Calculated properties

| Crystal | Space group | Case | Functional | Remark | Result |
|---|---|---|---|---|---|
| Ir2RhAl8 | - | (001) film, about 11 Å thick (on the ordered crystal's own axes) | PBEsol | - | calculated bandgap 0.00 eV |
| ordered Mg0.5Cd0.5Se0.5Te0.5 | R3m | (11-20) slab, film thickness 6.6 Å | r²SCAN+D3(BJ)-ATM | - | ionisation energy 5.79 eV |
| ZnAs2F12 | P-1 | free-standing 2D crystal, 1-layer-thick film | r²SCAN+D3(BJ) | - | ionisation energy 11.17 eV |
| CsRbAs3 | Fmmm | K substituting for Cs, 1 in 6 | r2SCAN | - | lattice parameter a 9.193 Å; cell length b 10.26 Å; lattice parameter c 15.98 Å; average bond length at the dopant site (8 nearest neighbors) 3.753 Å; per-atom volume change ΔV/V_0 -1.591 % |
| InAs | P42/mnm | neutral In_i, indium-rich, 32 atoms/cell | PBEsol+D3 | doubtful: it includes the strain energy of another functional's geometry | formation energy 1.01 eV |
| In2Pd3S2 | R-3m | neutral O_i, supercell of 28 atoms | r2SCAN | - | largest atomic shift in the host crystal 0.407 Å |
| ZnRh3Ca2 | R-3m | Ga_Zn, 1 out of 4 | vdW-DF3-opt2 | doubtful: it includes the strain energy of another functional's geometry | ΔE_sub -0.71 eV |
| HgCoZr | P-62m | - | LDA | doubtful | highest spin moment of any atom 0.009 μ_B |
| ordered Cs2CaCl2I0.5Br1.5 | Amm2 | - | HSE06 | - | average volume per atom 39.5 Å³/atom |
| FeRuP2 | Pmc21 | Mn_Fe, 1 out of 8 | r2SCAN | - | electronic density of states near the Fermi level (within about 0.4 eV) 0.347 states/eV per atom; spin polarization near E_F -19.07 %; total magnetization of the cell 2.055 μ_B; highest spin moment of any atom 0.710 μ_B |
| V2Sn | I4/mmm | (110) surface, 9.1 Å film | HSE06 | doubtful: it includes the strain energy of another functional's geometry | surface energy σ 1.59 J m⁻² |
| NiScMg | P4/mmm | (101) slab, film thickness 9.1 Å | HSE06 | doubtful: it includes the strain energy of another functional's geometry | surface energy σ 1.42 J m⁻² |
| Zn4RhIrSi2 | P-6m2 | - | PBEsol+DMFT | - | highest long-lived on-site d-electron moment in the paramagnetic (PM) phase 0.027 μ_B; largest equal-time local magnetic moment of any d shell 1.065 μ_B; mass enhancement m*/m 1.012 |
| InNaFr2F6 | Fm-3m | (110) slab, film thickness 12.7 Å | r2SCAN | - | surface energy σ 0.38 J m⁻² |
| FeCuBr2I2 | P1 | Se_I (site 1 of 2), 1 out of 8 | r²SCAN+rVV10 | - | total magnetization of the cell 1 μ_B; highest spin moment of any atom 3.740 μ_B |
| CsRbK4Br6 | C2/m | - | r²SCAN+rVV10 | - | directionally averaged hole effective mass (harmonic mean) 1.469 m_0 |
| GaNi2La2 | Cmmm | (110) slab, film thickness 11.3 Å | LDA | doubtful: it includes the strain energy of another functional's geometry | surface energy σ 1.33 J m⁻² |
| SmC3O6H3 | R3m | - | r2SCAN | - | electronic density of states near the Fermi level (within about 0.4 eV) 0.265 states/eV per atom; spin polarization near E_F 99.77 %; highest spin moment of any atom 4.856 μ_B |
| Au4Sr5Ge | P4/mmm | La_Sr (site 3 of 3), 1 out of 20 | HSE06 | - | electronic density of states near the Fermi level (within about 0.4 eV) 0.509 states/eV per atom |
| MgMnIn4Se8 | R3m | Bi substituting for Se (next to 3 In and 1 Mg), 1 in 16 | LDA | not the ground state; doubtful: it includes the strain energy of another functional's geometry | ΔE_sub 2.20 eV |
| ordered Sr0.5Ca0.5AsP2 | P1 | - | PET-OMAD-S (machine-learned potential) | - | isotropic aggregate V_S 2.678 km s⁻¹; θ_D from the mean sound velocity 317.2 K |
| ordered In0.8Ga0.2As | I-4m2 | (100) slab, film thickness 8.5 Å | LDA | doubtful: it includes the strain energy of another functional's geometry | surface energy σ 0.68 J m⁻² |
| ZnCu2GeTe4 | I-42m | Mg_Zn, 1 out of 4 | r2SCAN | - | ΔE_sub -0.82 eV |
| Ni4PdSc | F-43m | neutral Pd_Ni, supercell of 24 atoms | PBEsol | - | electronic density of states near the Fermi level (within about 0.4 eV) 1.230 states/eV per atom |